Computed values

## ZrB2 (P6/mmm), La migration by the vacancy mechanism, on Zr's site, paired with a vacancy of Zr
PBEsol on r²SCAN geometries results
remark: not checked against measurements; may not be converged with the cell's size
E$_{b}$(solute–vacancy), with E$_{b}$ > 0 for attraction: 0.02 eV

## MoC (P-6m2), Ni migration by the vacancy mechanism, on C's site, paired with a vacancy of C
optB86b-vdW on r²SCAN geometries results
remark: not checked against measurements
E$_{b}$(solute–vacancy), with E$_{b}$ > 0 for attraction: 0.27 eV

## TiTaN$_{2}$ (I4$_{1}$/amd), vacancy-assisted Rh migration, ordered-alloy cell, substitutional defect at N as a complex with a N monovacancy
RPBE on r²SCAN geometries results
remark: not checked against measurements
E$_{b}$(solute–vacancy), with E$_{b}$ > 0 for attraction: 0.45 eV

## Ti3SiC2 (P63/mmc), Mg migration by the vacancy mechanism, on Si's site, paired with a vacancy of Si
PBEsol on r²SCAN geometries results
remark: not checked against measurements
E$_{b}$(solute–vacancy), with E$_{b}$ > 0 for attraction: -0.02 eV